Computed values

Calculations on triclinic CH$_3$PCl$_3$ [P1] with r2SCAN+D4 yield a phonon frequency ω of the strongest Raman-active mode with ω > 50 cm⁻¹ of 330 cm⁻¹, a Raman scattering efficiency of the strongest peak above 50 cm⁻¹ of 200.0 10⁻⁹ per cm and steradian, a total Raman efficiency S$_{tot}$ for shifts above 50 cm⁻¹ without LO lines of 1361.9 10⁻⁹ per cm and steradian, an area fraction of the most intense Raman band among all bands above 50 cm⁻¹ (excluding longitudinal modes) of 15 % and a highest zone-centre vibrational wavenumber excluding the longitudinal-optical (LO) shift of 3140 cm⁻¹.
With r²SCAN, we obtain for cubic F6 Pd1 Tl2 [Fm$\bar{3}$m] a phonon frequency ω of the strongest Raman-active mode with ω > 50 cm⁻¹ of 193 cm⁻¹, a Raman scattering efficiency of the strongest peak above 50 cm⁻¹ of 266.7 10⁻⁹ per cm and steradian, a total Raman efficiency S$_{tot}$ for shifts above 50 cm⁻¹ without LO lines of 445.8 10⁻⁹ per cm and steradian, an area fraction of the most intense Raman band among all bands above 50 cm⁻¹ (excluding longitudinal modes) of 60 % and a highest zone-centre vibrational wavenumber excluding the longitudinal-optical (LO) shift of 589 cm⁻¹.